Simulation summary

rev-vdW-DF2 run on clean Cu(100), ordered monolayer of the phosphonic acid C6H7O3P (R-PO(OH)2 → RPO3H* + ½ H2, R = phenyl), surface density 5.26 molecules per nm², 2 in each cell (remark: not checked against measurements) finished: surface work function prior to functionalisation = 4.81 eV